Computed values

When the etch step (*O)3SiF + HF(g) + H2O(g) → (*O)2SiF2 + *OH + H2O(g) (HF breaking the Si-O back bond, with H2O as the proton's relay) on SiO2(101) (α-cristobalite, 4.9 F/nm²) (simulation box with 1.63 nm² in-plane area) is calculated with HSE06-D3(BJ)//r2SCAN+rVV10, the computed band gap of the thin slab before the reaction step, including surface states is 8.23 eV, the E_HOMO (slab, before reaction, vs. vacuum) is -10.3 eV, the energy of the lowest unoccupied state of the initial slab, referenced to vacuum is -2.07 eV, the computed gap between the highest occupied and lowest unoccupied levels of the thin slab, surface states included, after the step and loss of any gaseous product is 8.18 eV, the highest occupied eigenvalue of the reacted slab, referenced to the vacuum level, with no gas-phase products present is -10.1 eV and the E_LUMO of the reacted slab (E_vac = 0, any gas product removed) is -1.91 eV.
We ran HSE06-D3(BJ)//r2SCAN+rVV10 on the etch step (*O)2(*SiH)SiH + HCl(g) → (*O)(*SiH)SiHCl + *OH (HCl breaking the Si-O back bond; O inserted in two of its back bonds) on Si(100)-2×1 with the dangling bond of every dimer atom saturated by one H (simulation box with 1.18 nm² in-plane area) (remark: its k-points omit Γ, so the gap may be too wide) and found that its computed band gap of the thin slab before the reaction step, including surface states is 2.23 eV, its E_HOMO (slab, before reaction, vs. vacuum) is -5.53 eV, its energy of the lowest unoccupied state of the initial slab, referenced to vacuum is -3.29 eV and its computed band gap of the thin slab with adsorbed products, including surface states is 2.28 eV.
We ran HSE06-D3(BJ)//r2SCAN+rVV10 on the etch step (*N)2(*NH)SiCl + HF(g) + HF(g) → (*N)2(*NH)SiF + HCl(g) + HF(g) (HF replacing Cl, with a second HF as the proton's relay) on β-Si3N4(0001) (Cl: 6.0 nm⁻², NH: 6.0 nm⁻²) (simulation box with 1.50 nm² in-plane area) (remark: one edge is a state of the slab's back) and found that its computed band gap of the thin slab before the reaction step, including surface states is 4.97 eV, its E_HOMO (slab, before reaction, vs. vacuum) is -7.06 eV, its energy of the lowest unoccupied state of the initial slab, referenced to vacuum is -2.09 eV, its computed electronic gap of the thin slab model at the TS geometry, counting surface states is 4.97 eV, its computed gap between the highest occupied and lowest unoccupied levels of the thin slab, surface states included, after the step and loss of any gaseous product is 4.97 eV and its highest occupied eigenvalue of the reacted slab, referenced to the vacuum level, with no gas-phase products present is -7.06 eV.
When the etch step *ZrF4 + HCl(g) → *ZrF4-Cl + H (on 1 O) (HCl splitting its H-Cl bond) on fluorinated monoclinic ZrO2(-111), with 18.0 F per nm² (at a site with one Zr that starts bonded to O at 1.97, O at 1.99, O at 2.24, F at 2.02, F at 2.07, F at 2.16 and F at 2.36 Å, 1.33 nm² cell) is calculated with HSE06-D3(BJ)//r2SCAN+rVV10 (remark: the product is barely a minimum; the surface is metastable, as it has a lower form), the computed band gap of the thin slab with adsorbed products, including surface states is 4.77 eV.
We ran HSE06-D3(BJ)//r2SCAN+rVV10 on the etch step (*Si)2Si(OH)2 + H2O(g) → (*Si)Si(OH)3 + *SiH (H2O breaking the Si-Si back bond; once the site has reacted with 1 H2O) on Si0.5Ge0.5(100)-(2×1), with one H on each dimer atom (at the Si that starts bonded to O at 1.64, O at 1.65, Si at 2.36 and Si at 2.36 Å, whose 2.36 Å bond breaks, 1.22 nm² cell) (remark: its k-points omit Γ, so the gap may be too wide; one random arrangement of the alloy) and found that its computed band gap of the thin slab before the reaction step, including surface states is 2.11 eV, its E_HOMO (slab, before reaction, vs. vacuum) is -5.19 eV, its energy of the lowest unoccupied state of the initial slab, referenced to vacuum is -3.08 eV, its computed electronic gap of the thin slab model at the TS geometry, counting surface states is 1.77 eV and its computed band gap of the thin slab with adsorbed products, including surface states is 2.20 eV.
We ran HSE06-D3(BJ)//r2SCAN+rVV10 on the etch step HCl(g) → Cl (on 2 In) + H (on 1 O) (HCl splitting its H-Cl bond, starting over In and O) on bare bixbyite In2O3(111) (1.78 nm² cell) and found that its computed band gap of the thin slab before the reaction step, including surface states is 2.35 eV, its E_HOMO (slab, before reaction, vs. vacuum) is -7.22 eV, its energy of the lowest unoccupied state of the initial slab, referenced to vacuum is -4.87 eV and its computed band gap of the thin slab with adsorbed products, including surface states is 2.38 eV.
When the etch step (*Ge)3GeF + HF(g) + H2O(g) → (*Ge)2GeF2 + *GeH + H2O(g) (HF breaking the Ge-Ge back bond, with H2O as the proton's relay) on Ge(111), with one H on each top Ge atom (1.25 nm² cell) is calculated with r2SCAN+rVV10 (remark: its k-points omit Γ, so the gap may be too wide), the computed band gap of the thin slab before the reaction step, including surface states is 1.48 eV, the computed electronic gap of the thin slab model at the TS geometry, counting surface states is 1.36 eV and the computed gap between the highest occupied and lowest unoccupied levels of the thin slab, surface states included, after the step and loss of any gaseous product is 1.55 eV.
We ran HSE06-D3(BJ)//r2SCAN+rVV10 on the etch step *Al + *NH2 + HF(g) + H2O(g) → *Al-F + H2O(g) + NH3(g) (HF turning NH2 into NH3, with H2O as the proton's relay) on AlN(10-10) with coadsorbed NH2 (one on each surface Al) and H (one on each surface N) (simulation box with 0.93 nm² in-plane area) and found that its computed band gap of the thin slab before the reaction step, including surface states is 4.92 eV, its E_HOMO (slab, before reaction, vs. vacuum) is -5.92 eV, its energy of the lowest unoccupied state of the initial slab, referenced to vacuum is -1.00 eV, its computed gap between the highest occupied and lowest unoccupied levels of the thin slab, surface states included, after the step and loss of any gaseous product is 4.92 eV, its highest occupied eigenvalue of the reacted slab, referenced to the vacuum level, with no gas-phase products present is -6.23 eV and its E_LUMO of the reacted slab (E_vac = 0, any gas product removed) is -1.31 eV.
We ran HSE06-D3(BJ)//r2SCAN+rVV10 on the reaction CH3* + H* → CH4(g) (recombinative desorption) at two neighbouring top atoms (Si-CH3 and Si-H) on otherwise hydrogen-terminated 4H-SiC(0001) surface (simulation box cross-sectional area: 0.98 nm2) (remark: its k-points omit Γ, so the gap may be too wide) and found that its computed thin-slab band gap including surface states before the reaction is 3.76 eV, its pre-reaction HOMO level of the slab relative to E_vac is -6.37 eV, its E_LUMO of the slab vs. vacuum (before the step) is -2.62 eV, its computed E_gap (thin slab, incl. surface states, TS) is 2.28 eV, its computed E_gap (thin slab, incl. surface states, after reaction, any gas product removed) is 2.11 eV and its E_HOMO (slab, vs. vacuum, after reaction, any gas product removed) is -5.53 eV.
We ran HSE06-D3(BJ)//r2SCAN+rVV10 on the etch step *GeF2 + HCl(g) → *GeF2-Cl + H (on 1 O) (HCl splitting its H-Cl bond) on fluorinated rutile GeO2(110), with 5.6 terminal F and 5.6 bridging F per nm² (at a site with one Ge that starts bonded to O at 1.84, O at 1.84, O at 1.86, O at 1.86, F at 1.92 and F at 1.92 Å, 1.07 nm² cell) (remark: sensitive to the slab's thickness) and found that its computed band gap of the thin slab before the reaction step, including surface states is 4.05 eV, its E_HOMO (slab, before reaction, vs. vacuum) is -10.79 eV, its energy of the lowest unoccupied state of the initial slab, referenced to vacuum is -6.74 eV and its computed electronic gap of the thin slab model at the TS geometry, counting surface states is 2.60 eV.
We ran HSE06-D3(BJ)//r2SCAN+rVV10 on the etch step (*NH)2(*O)Si(OH) + HF(g) → (*NH)2SiF(OH) + *OH (HF breaking the Si-O back bond, with a neighbouring group of the surface as the proton's relay) on amorphous Si2N2O with 1.7 NH2, 3.4 OH and 3.4 NH per nm² (at the Si that starts bonded to O at 1.62, O at 1.66, N at 1.70 and N at 1.73 Å, whose 1.66 Å bond breaks, 1.18 nm² cell) (remark: its edge-sharing tetrahedra may be unusually reactive; one patch of a glass that a learned potential made; one site of one small amorphous model; the surface is metastable, as it has a lower form) and found that its computed band gap of the thin slab with adsorbed products, including surface states is 5.21 eV.
We ran HSE06-D3(BJ)//r2SCAN+rVV10 on a neutral Sn atom on Si's site in H-covered 4H-SiC(11-20) (1.07 nm² cell) (remark: its k-points omit Γ, so the gap may be too wide) and found that its computed gap of the thin slab with its surface states (with Sn in the third atomic layer) is 4.10 eV, its highest occupied level of the slab (with Sn in the third atomic layer, relative to vacuum) is -5.82 eV, its lowest unoccupied level of the slab (with Sn in the third atomic layer, relative to vacuum) is -1.72 eV, its computed gap of the thin slab with its surface states (with Sn in the fourth atomic layer) is 4.10 eV, its highest occupied level of the slab (with Sn in the fourth atomic layer, relative to vacuum) is -5.79 eV and its lowest unoccupied level of the slab (with Sn in the fourth atomic layer, relative to vacuum) is -1.70 eV.
We ran HSE06-D3(BJ)//r2SCAN+rVV10 on a neutral Al atom on Si's site in H-Si(110) surface (simulation box cross-sectional area: 1.25 nm2) (remark: its electronic state is in doubt; its k-points omit Γ, so the gap may be too wide) and found that its computed gap of the thin slab with its surface states (with Al in the top atomic layer) is 0.19 eV, its highest occupied level of the slab (with Al in the top atomic layer, relative to vacuum) is -5.56 eV, its lowest unoccupied level of the slab (with Al in the top atomic layer, relative to vacuum) is -5.37 eV, its computed gap of the thin slab with its surface states (with Al in the second atomic layer) is 0.14 eV, its highest occupied level of the slab (with Al in the second atomic layer, relative to vacuum) is -5.39 eV and its lowest unoccupied level of the slab (with Al in the second atomic layer, relative to vacuum) is -5.25 eV.
We ran r2SCAN+rVV10 on the reaction GaCl(g) → GaCl* (adsorption of a growth species) on InP(001)-(2×2):H (one H on each dimer, 1.39 nm² cell) (remark: its k-points omit Γ, so the gap may be too wide) and found that its computed gap of the thin slab with its surface states (before adsorption) is 1.46 eV and its computed gap of the thin slab with its surface states (with the molecule adsorbed) is 1.53 eV.